1. orthorhombic barium silver tin telluride (BaAg₂SnTe₄) (I222, #23): r²SCAN+rVV10 density 6.08 g/cc, E_hull (compound itself excluded from the hull) 35 meV/atom, E_coh 3.39 eV per atom, DOS(EF) 0.03 per eV per atom
2. monoclinic titanium carbide (Ti₆C₅) (C2/m, #12), (10-1) surface: r²SCAN WF 3.93 eV
3. Cs3MnBr5 (I4/mcm): r²SCAN+U+rVV10 bulk modulus B0 14 GPa
4. monoclinic hafnium tin oxide (HfSnO₄) (Pc, #7): r²SCAN ΔEf -2.79 eV per atom
5. orthorhombic SrWON₂ (Pna2₁, #33), (001) surface: r²SCAN (remark: may be polar) surface energy per unit area 2.90 J m⁻²
6. orthorhombic CsTl₂CuTiTe₄ (P2₁2₁2₁, #19): GGA-PBEsol magnetic moment 0.00 Bohr magnetons per atom
7. rhombohedral Mo₈BS₁₆Br₃ (R32, #155): r²SCAN+rVV10 G 23 GPa, E 58 GPa
8. monoclinic radium hafnium selenide (RaHfSe₃) (C2/m, #12): r²SCAN+rVV10 V/N 29.0 Å³ per atom
9. BaBi3O4TeI (Pmn21): r²SCAN V/N 23.4 Å³ per atom
10. CuB3SeS3 (C2/m): HSE theoretical minimum direct energy gap 1.26 eV
11. hexagonal SrWSiN₄ (P6₃, #173): DD-r²SCANH with spin-orbit coupling DD-r2SCANH minimum direct gap minus fundamental gap 0.05 eV
12. In2BrCl2 (P4/mmm): r²SCAN+rVV10 magnetic moment 0.00 Bohr magnetons per atom
13. rhombohedral Ca₃CdTe₂Br₄ (R3m, #160): HSE06+D3 magnetic moment 0.00 Bohr magnetons per atom
14. hexagonal hafnium beryllium germanide (HfBeGe) (P6₃/mmc, #194): r²SCAN magnetic moment 0.00 Bohr magnetons per atom
15. tetragonal SiS₂ (P4/nmm, #129): r²SCAN theoretical energy gap 3.36 eV
16. orthorhombic zinc ruthenium telluride (Zn₃Ru₈Te₁₉) (Cmc2₁, #36): HSE theoretical minimum direct energy gap 1.34 eV